Calculated properties

Calculations on the Mo_W defect in tungstic oxide (WO3) (P2_1/c) with DFT-HSE06 (remark: this charge state isn't settled) yield a nearest-neighbour Mo–O distance, charge state +2 of 1.73 Å and an off-centre displacement of the Mo atom at charge +2 of 0.43 Å. Calculations on the Mo_i defect in bixbyite scandium(III) oxide with DFT-r2SCAN yield a nearest-neighbour Mo–O distance, charge state +6 of 1.89 Å, a nearest-neighbour Mo–O distance, charge state +5 of 1.90 Å, a nearest-neighbour Mo–O distance, charge state +4 of 1.97 Å, a nearest-neighbour Mo–O distance, charge state +3 of 2.08 Å, a nearest-neighbour Mo–O distance, charge state +1 of 2.17 Å and a nearest-neighbour Mo–O distance, charge state 0 of 2.20 Å.